amorphous phase of In-Ga-Zn-O with 1:3:2 cation stoichiometry, O atom (bonded to 1 In, 1 Ga and 2 Zn at 1.91 to 2.16 Å), defect-free, melt-quenched sample 8 | LAK on r2SCAN geometries (remark: such values missed their lab check; a learned potential made the glass) | quadrupole coupling C_Q of ¹⁷O 3.23 MHz
bromine loss from adsorbed SiBr$_{2}$I (SiBr$_{2}$I* → SiBrI* + Br*) on the Mo/Si-terminated (110) slab of tetragonal MoSi$_{2}$ | rev-vdW-DF2 | Br-Si distance in the transition state (breaking bond) 3.32 Å | magnitude of the transition state's imaginary frequency (rigid slab) 24 cm-1 | net Bader charge on the adsorbate in the transition state -0.63 e | zero-point correction to the forward barrier 0.00 eV
SrF2 (space group Fm-3m), cleavage on the (211) plane, fluorite-type structure, cut between atomic planes 1.18 Å apart, with Sr and F outermost on both sides | PBEsol on rescaled r2SCAN geometries (remark: not checked against measurements) | rigid work of separation (both faces together, unrelaxed) 2.26 J/m² | peak traction (in rigid separation, estimated at r2SCAN's peak opening) 11.2 GPa
clean Ru(0001), O atom (bonded to C; one of 2 alike) of intact adsorbed dicobalt hexacarbonyl tert-butylacetylene, 0.63 nm⁻² coverage | r2SCAN ΔSCF on r2SCAN+rVV10 geometries (remark: not checked against measurements; partly dissociated, with a bond stretched by over 18%; a charge-transfer final state, so the main line may lie higher) | core-level O 1s binding-energy shift (relative to O bonded to C in gaseous CCTBA, after adding the adsorbate-free surface's work function) -2.03 eV | final-state (screening) part of the O 1s shift (relative to O bonded to C in gaseous CCTBA, after adding the adsorbate-free surface's work function) -1.98 eV